DFT results

## monoclinic YScTe3 (yttrium scandium telluride) (#11)
HSE06 hybrid DFT results
average volume per atom: 33.1 Å3/atom